{"compound": "ZrMoS4", "space_group": "P-6m2", "system": "+2% biaxial strain in the (0001) plane", "method": "rev-vdW-DF2", "E_strain [meV per atom]": 10.22, "mean in-plane stress σ_∥ (positive = tensile) [GPa]": 4.137}
{"compound": "ordered Al2Mg0.5Zn0.5O4", "space_group": "F-43m", "system": "-1% biaxial strain parallel to (111)", "method": "DFT (PBE)", "E_strain [meV per atom]": 2.785, "mean in-plane stress σ_∥ (positive = tensile) [GPa]": -4.299}
{"compound": "TiSi2O6", "space_group": "C222", "system": "(001) in-plane biaxial strain of +3%, no out-of-plane cell relaxation", "method": "PET-OMat-S+D3(BJ) (machine-learned potential)", "E_strain [meV per atom]": 19.52, "mean in-plane stress σ_∥ (positive = tensile) [GPa]": 6.368}
{"compound": "TiSiO4", "space_group": "Pmma", "system": "(001) in-plane biaxial strain of +2.25%, no out-of-plane cell relaxation", "method": "PET-OMat-S (machine-learned potential)", "E_strain [meV per atom]": 14.78, "mean in-plane stress σ_∥ (positive = tensile) [GPa]": 4.836}